β-Ga2O3 in C2/m, substitutional iron impurity at the gallium site, octahedral Ga site, charge state +1, 2 unpaired electrons, no free-carrier scattering, 1×10²⁰ cm⁻³, axes b < c < a by PBEsol (partly with r²SCAN force constants) + T-matrix and Boltzmann transport (remark: the same calculation in r2SCAN missed its lab check on dopants that give free carriers; the defect's scattering is probably a little low; leaves out scattering by the defect's spin or reorientation; the change in the bonds probably reaches beyond the atoms calculated; sensitive to a small gap between the defect's levels) → κ_ph (∥ a, 300 K) 12.2 W/m-K, phonon thermal conductivity in the b direction at 300 K 20.1 W/m-K, phonon thermal conductivity normal to the (001) plane at 300 K 15.9 W/m-K
alpha-Al2O3 in R-3c, substitutional platinum impurity at the aluminum site, defect charge -3, Pt in a relaxed off-site position, scattering by free carriers excluded, 1e20 defects per cm³, mean over crystal directions by HSE06 (partly with r²SCAN force constants) + T-matrix and Boltzmann transport (remark: the same calculation in r2SCAN missed its lab check on dopants that give free carriers; the defect's scattering is probably a little low; may not be converged in the phonon mesh) → phonon thermal conductivity k_ph at 300 K for a Casimir length of 20 nm 8.89 W/m-K, phonon thermal conductivity k_ph at 300 K for a Casimir length of 100 nm 12.3 W/m-K, phonon thermal conductivity k_ph at 300 K for a Casimir length of 1000 nm 16.0 W/m-K
GaN, substitutional lanthanum impurity at the gallium site, 1×10²⁰ defects per cm³ in the +1 charge state, 1 unpaired spin each, without phonon-carrier scattering, isotropic average by r²SCAN + T-matrix and Boltzmann transport (remark: this method missed its lab check on dopants that give free carriers; the defect's scattering is probably a little low; leaves out scattering by the defect's spin or reorientation; rough, as its electronic state depends on the k-points; sensitive to a small gap between the defect's levels) → phonon thermal conductivity k_ph at 300 K for a Casimir length of 20 nm 15.3 W/m-K, phonon thermal conductivity k_ph at 300 K for a Casimir length of 100 nm 30.3 W/m-K, phonon thermal conductivity k_ph at 300 K for a Casimir length of 1000 nm 45.7 W/m-K
4H-SiC in P63mc, La on C's site, 4H polytype, hexagonal (h) C site, charge +3, La relaxed off the site, no free-carrier scattering, 1e20 defects/cm³ by HSE06 (partly with r²SCAN force constants) + T-matrix and Boltzmann transport (remark: the same calculation in r2SCAN missed its lab check on dopants that give free carriers; the defect's scattering is probably a little low; from a small supercell, whose images affect the defect strongly) → phonon thermal conductivity normal to the c-axis at 300 K 107 W/m-K, lattice thermal conductivity along the c axis at 300 K 97.9 W/m-K